[r2SCAN] α-quartz SiO2 in P3221, O_i–Sn_Si pair, charge -2, C1 symmetry, atom: the defect's O, with 2 Si and 1 Sn as neighbours: Einstein frequency along the stiffest axis (all other atoms fixed) = 690 1/cm, Einstein-oscillator wavenumber ν̃_E for one atom vibrating along its second-stiffest axis in an otherwise rigid lattice = 588 1/cm, ν̃_E (softest axis, all other atoms fixed) = 323 1/cm
[RPBE at r2SCAN's lattice] 4H-SiC in P63mc, F on C's site next to P on C's site, 4H polytype, charge 0, C1 symmetry, atom: the defect's F, with 1 Si as neighbours (remark: the structure may be metastable in r2SCAN): Einstein frequency along the stiffest axis (all other atoms fixed) = 661 1/cm